1. monoclinic Hf2Sn3S9Se in Cm, two-dimensional structure, thickness of 2 layers: r2SCAN+D3(BJ) ionization potential 6.6 eV
2. monoclinic Ag2CdGeSe3Te(010) slab in Cm, thickness t = 16.8 Å: PBEsol ionization potential 5.5 eV
3. monoclinic CdC4N2H4Cl2(100) slab in C2/m, thickness t = 5.8 Å: PBEsol ionization potential 6.3 eV
4. rhombohedral SrPtO3(11-20) slab in R-3, thickness t = 8.3 Å: r2SCAN+D3(BJ) ionization potential 4.7 eV
5. rock-salt strontium sulfide(001) slab in Fm-3m, thickness t = 9.0 Å: AM05 ionization potential 4.2 eV
6. FeSeS in P213, (001) surface, 11.0 Å film: r2SCAN+rVV10 ionization potential 5.2 eV
7. monoclinic C3N2H4I in C2/m, two-dimensional structure, thickness of 2 layers: MS1 ionization potential 5.7 eV
8. orthorhombic ZnSi2O5(001) slab in Cmcm, thickness t = 4.9 Å: mTASK ionization potential 7.3 eV